{"compound": "RuAl2", "space_group": "I4/mmm", "system": "Ti dopant on an Al site, site fraction 1/18", "method": "WC", "remark": "doubtful: it includes the strain energy of another functional's geometry", "ΔE_sub [eV]": 0.52}
{"compound": "β-Pt2Si", "method": "GGA-PBEsol", "a-axis lattice constant [Å]": 6.488, "lattice parameter c [Å]": 3.547, "measured": "a = 6.436, c = 3.569 Å (β, Fe2P type)"}
{"compound": "Sc2Ru3Al", "space_group": "Cmmm", "system": "(100) face, film thickness 6.5 Å", "method": "HSE", "remark": "doubtful: it includes the strain energy of another functional's geometry", "γ_surf [J/m²]": 2.17}
{"compound": "AgAlS2", "space_group": "P3m1", "system": "Bi substituting for Ag, 1 in 9", "method": "evGW@r2SCAN", "calculated HOMO-LUMO gap [eV]": 0.895}
{"compound": "Sn5Ge6Si5", "space_group": "P3m1", "system": "neutral Ge vacancy (site 1 of 6), 64-atom cell", "method": "r²SCAN", "mean outward displacement of first-shell atoms from the defect site [Å]": -0.061, "largest atomic shift in the host crystal [Å]": 0.313}
{"compound": "Sc3ZnAl2", "space_group": "P4/mmm", "system": "(110) face, film thickness 9.3 Å", "method": "r²SCAN", "mean distance to the closest neighbouring atom [Å]": 2.874, "slab thickness between the outermost nuclei [Å]": 7.449, "closest atom–atom distance [Å]": 2.823}
{"compound": "Y3Co2", "system": "(0001) slab, t ≈ 12 Å, outermost Y atoms replaced with La", "method": "r²SCAN", "work function φ [eV]": 2.14}
{"compound": "Ta3Nb4C3N4", "space_group": "P3m1", "system": "O dopant on a N site (site 2 of 4), O doping level: 25%", "method": "HSE", "electronic DOS in a window of about ±0.4 eV centered on the Fermi energy [states/eV per atom]": 0.285}
{"compound": "K2Li3Br5", "space_group": "C2/m", "method": "GGA-PBEsol", "bulk elastic modulus [GPa]": 17}
{"compound": "RhCu4Al5", "space_group": "P4/m", "system": "(110) face, film thickness 9.3 Å", "method": "HISS", "calculated bandgap [eV]": 0.00}
{"compound": "Ir2CoNi", "space_group": "I4/mmm", "system": "Zn dopant on a Co site, Zn doping level: 20%", "method": "GGA-PBEsol", "electronic DOS in a window of about ±0.4 eV centered on the Fermi energy [states/eV per atom]": 1.438, "spin polarization P close to the Fermi level [%]": -9.54, "largest on-site spin moment [μ_B]": 0.565}
{"compound": "CoNiCuAl", "space_group": "F-43m", "system": "(110) face, film thickness 6.0 Å", "method": "MACE-MPA-0 (machine-learned potential)", "γ_surf [J/m²]": 1.89}
{"compound": "Ca2CrNbO6", "space_group": "P21/c", "system": "(010) face, film thickness 8.2 Å", "method": "r²SCAN", "remark": "not the ground state", "γ_surf [J/m²]": 1.54}
{"compound": "CsKCdPb", "space_group": "Ama2", "system": "In dopant on a Pb site, site fraction 1/8", "method": "r²SCAN", "M_tot per cell [μ_B]": 1, "largest on-site spin moment [μ_B]": 0.138}
{"compound": "Zr3TiMoC5", "space_group": "Cm", "system": "neutral C vacancy (site 2 of 5), 30-atom cell, from the pure elements", "method": "HSE", "remark": "doubtful: it includes the strain energy of another functional's geometry", "defect formation energy [eV]": 0.83}
{"compound": "MgLa2Y", "space_group": "P4mm", "system": "(110) surface, 10.4 Å film", "method": "SevenNet-0 (machine-learned potential)", "γ_surf [J/m²]": 0.49}